Calculated properties

Ir<sub>2</sub>CaSr<sub>3</sub>O<sub>9</sub> (001) surface [P2<sub>1</sub>/c, no. 14], terminated by half a plane of Sr<sub>2</sub>Ca<sub>2</sub> over O, O, O, O, O, O, Sr<sub>2</sub>Ir<sub>2</sub>, O, O and O and, on the other side, terminated by half a plane of Sr<sub>2</sub>Ca<sub>2</sub> over O, O, O, O, O, O, Sr<sub>2</sub>Ir<sub>2</sub>, O, O, O, O, O, O, Sr<sub>2</sub>Ir<sub>2</sub>, O, O, O, O, O, O and Sr<sub>2</sub>Ca<sub>2</sub>
functional: r²SCAN
surface energy γ̄ (mean of top and bottom surfaces): 1.35 J/m²
average isotropic surface stress (positive = tensile): 0.7 N/m

Y<sub>5</sub>Gd<sub>11</sub>O<sub>24</sub> (21-1) surface [C2, no. 5], terminated by 3 O over 3 O, 3 O, 3 O and Gd<sub>5</sub>Y, from the bulk band edges
functional: r²SCAN
valence band maximum below the vacuum level: 5.87 eV

periclase (magnesium oxide), magnesium divacancy
functional: HSE06
remark: v_Mg–v_Mg(-4) may not be converged
binding energy (> 0 is attractive) for Fermi energy at mid-gap: -1.79 eV
binding energy (> 0 is attractive) for Fermi energy at the conduction band edge: -1.79 eV

Sr2Pd [Pnma], (100) surface, ending in Sr over Sr
functional: r²SCAN
Sr surface-atom displacement along the outward normal, referenced to the slab center: -0.25 Å

ZrKCsS<sub>3</sub> [C2/c, no. 15], chromium-on-zirconium substitution, growth conditions giving the lowest defect formation energy
functional: r2SCAN+rVV10 with HSE06 band edges
remark: further charges may be stable
E<sub>f</sub>(q = +3, E<sub>F</sub> = E<sub>VBM</sub>): -0.20 eV
E<sub>f</sub>(q = +2, E<sub>F</sub> = E<sub>VBM</sub>): -0.48 eV
E<sub>f</sub>(q = +1, E<sub>F</sub> = E<sub>VBM</sub>): 0.15 eV
E<sub>f</sub>(q = 0, E<sub>F</sub> = E<sub>VBM</sub>): 0.62 eV
E<sub>f</sub>(q = -1, E<sub>F</sub> = E<sub>VBM</sub>): 2.36 eV
E<sub>f</sub>(q = -2, E<sub>F</sub> = E<sub>VBM</sub>): 5.15 eV

ErIrGa [Pnma], neutral Ir vacancy, Ir-rich
functional: r²SCAN
ΔE<sub>f</sub> without atomic relaxation: 2.19 eV
ΔM<sub>tot</sub> (excluding 4f moments): 0.0 Bohr magnetons

K2Cd(SeO3)2 [R-3m], interstitial Cd, in the growth that favours it most
functional: r2SCAN with HSE06 band edges
remark: further charges may be stable
defect formation energy at mid-gap: 3.90 eV

BeZn<sub>3</sub>Te<sub>4</sub> (102) surface [I-42m, no. 121], terminated by Te over Zn<sub>3</sub>BeTe<sub>2</sub>, from the bulk band edges
functional: r2SCAN+rVV10
E<sub>vac</sub> − E<sub>CBM</sub>: 3.10 eV

ordered Cd<sub>0.5</sub>Zn<sub>0.5</sub>Se (10-10) surface [P3m1, no. 156], terminated by ZnSe over CdSe, from the bulk band edges
functional: r2SCAN+rVV10
E<sub>vac</sub> − E<sub>CBM</sub>: 4.77 eV

lanthanum orthoantimonate (LaSbO<sub>4</sub>) [P2<sub>1</sub>/c, no. 14], antimony-on-lanthanum antisite defect
functional: r2SCAN with HSE06 band edges
remark: further charges may be stable
(2+/0) level relative to the valence band maximum: 2.14 eV
(2+/0) level's depth below the conduction band minimum: 2.82 eV

Zn<sub>2</sub>MoO<sub>7</sub>Te [P2<sub>1</sub>, no. 4], molybdenum-on-tellurium antisite defect
functional: r2SCAN with HSE06 band edges
0–0 transition energy for hole capture starting from charge state +1: 2.61 eV
d<sub>FC</sub> (hole capture, initial charge state +1): 1.03 eV
avg. phonon energy (h⁺ capture at q = +1): 69 meV
classical activation energy for non-radiative capture of a hole by the defect with charge +1: 0.61 eV
PL peak position for radiative hole capture by the +1 charge state: 1.58 eV
PL band width W(300 K) for hole capture by the +1 state: 0.67 eV

Zn<sub>2</sub>Li<sub>3</sub>SbO<sub>6</sub> [C2/m, no. 12], zinc-on-antimony antisite defect
functional: r2SCAN with HSE06 band edges
remark: further charges may be stable
(2-/3-) level relative to the valence band maximum: 2.21 eV
(2-/3-) level's depth below the conduction band minimum: 2.33 eV